{"compound": "Si(100)-(2×1), with one H on each dimer atom", "system": "etch step (*Si)SiH3 + *Si-H → *Si-*Si + SiH4(g), where the two that stay were already bonded before the step (SiH4 leaving, with a neighbour's H; once the site has reacted with 2 H2), 1.18 nm² cell", "method": "RPBE//r2SCAN+rVV10", "remark": "r2SCAN+rVV10 missed its lab check on desorption; a better way to the gas may need less", "E_des of the gaseous product [eV]": -0.36}
{"compound": "amorphous SiO2 functionalized with Si-CH3 at 4.1 groups per nm²", "system": "etch step (*O)3Si(CH3) + HF(g) + H2O(g) → (*O)2SiF(CH3) + *OH + H2O(g) (HF breaking the Si-O back bond, with H2O as the proton's relay), at the Si that starts bonded to O at 1.61, O at 1.64, O at 1.66 and C at 1.84 Å, whose 1.66 Å bond breaks, 1.45 nm² cell", "method": "HSE06-D3(BJ)//r2SCAN+rVV10", "remark": "not checked against measurements; a better way to the gas may need less; may include the release of crowding strain; one patch of a glass that a learned potential made; one site of one small amorphous model", "desorption energy of the gas-phase product [eV]": 0.65}
{"compound": "chlorine-covered silicon (001) 2×1 surface", "system": "reaction SiH4(g) + Cl* → SiH3* + HCl(g) (exchange with a surface group; the two bonds swap partners) at a surface Ge atom next to Ge, 2.36 nm² cell", "method": "RPBE//r2SCAN+rVV10", "remark": "not checked against measurements; includes a rearrangement after desorption; other bonds change too", "product desorption energy [eV]": -0.90}
{"compound": "bare α-Al2O3(0001)", "system": "etch step *OH + *OH → *O + H2O(g) (H2O forming from OH and a neighbouring OH; once the site has reacted with 2 HF), 1.37 nm² cell", "method": "rev-vdW-DF2//r2SCAN+rVV10", "remark": "not checked against measurements; a better way to the gas may need less", "E_des of the gaseous product [eV]": 1.19}
{"compound": "bare (0001) surface of β-Si3N4", "system": "etch step *NH2 + *NH → *N + NH3(g) (NH3 forming from NH2 and a neighbouring NH; once the site has reacted with 3 HCl), 1.50 nm² cell", "method": "RPBE//r2SCAN+rVV10", "remark": "not checked against measurements; the surface is metastable, as it has a lower form", "E_des of the gaseous product [eV]": 1.07}
{"compound": "hydroxylated m-HfO2(-111) (2.3 terminal OH nm⁻², 2.3 bridging OH nm⁻²)", "system": "reaction O-H* + HfCp(NMe2)3 → O-Hf(C5H5)(NMe2)2* + HNMe2 (first ligand exchange), 1.31 nm² cell", "method": "HSE06-D3(BJ)//r2SCAN+rVV10", "remark": "not checked against measurements; includes a rearrangement after desorption; other bonds change too", "product desorption energy [eV]": -0.26}
{"compound": "(10-10) face of AlN with one F adsorbed on each topmost Al site and one H on each topmost N site", "system": "etch step *Al + *NH + HCl(g) + H2O(g) → *Al-Cl + *NH-H + H2O(g) (HCl splitting its H-Cl bond over Al and NH, with H2O as the proton's relay), 0.93 nm² cell", "method": "rev-vdW-DF2//r2SCAN+rVV10", "remark": "not checked against measurements; a better way to the gas may need less", "desorption energy of the gas-phase product [eV]": 0.59}
{"compound": "Pt(111) with a terrace Br coverage of 0.9 nm⁻²", "system": "etch step *Pt + *Br → PtBr(g) (the Pt is an adatom, and takes Br from the terrace), 1.07 nm² cell", "method": "rev-vdW-DF2//r2SCAN+rVV10", "remark": "not checked against measurements; its electronic state is in doubt; the open-shell product is less sure", "E_des of the gaseous product [eV]": 4.27}
{"compound": "otherwise clean Si(001)-2×1 with one P atom substituted at the nearest equivalent top-layer site that is not bonded to the site", "system": "reaction H* + H* → H2(g) (recombinative desorption) at neighbouring atoms of two dimers in one row (Si-H and Si-H), 2.36 nm² cell", "method": "rev-vdW-DF2//r2SCAN+rVV10", "remark": "not checked against measurements; a bare dimer is flat rather than buckled in some state; includes a rearrangement after desorption", "product desorption energy [eV]": -0.37}
{"compound": "H-terminated Ge(001)-(2×1) under +1.5% biaxial strain", "system": "reaction H* + H* → H2(g) (recombinative desorption; both atoms leave one Ge atom) with both atoms from the first of two neighbouring top atoms that aren't dimerised (GeH-H and GeH-H), 2.64 nm² cell", "method": "HSE06-D3(BJ)//r2SCAN+rVV10", "remark": "not checked against measurements; includes a rearrangement after desorption", "product desorption energy [eV]": -0.02}
{"compound": "Mo(110) with 3.6 F per nm² on its terrace", "system": "etch step *MoOF2 + *F → MoOF3(g) (the Mo is an adatom, and takes F from the terrace), 1.12 nm² cell", "method": "RPBE//r2SCAN+rVV10", "remark": "not checked against measurements; a structure isn't fully relaxed; the open-shell product is less sure", "E_des of the gaseous product [eV]": 2.40}
{"compound": "otherwise clean Si(001)-2×1, with one As atom as the first atom's partner in its dimer", "system": "reaction H* + H* → H2(g) (recombinative desorption) at neighbouring atoms of two dimers in one row (Si-H and Si-H), 2.36 nm² cell", "method": "rev-vdW-DF2//r2SCAN+rVV10", "remark": "not checked against measurements; a bare dimer is flat rather than buckled in some state; includes a rearrangement after desorption", "product desorption energy [eV]": -0.13}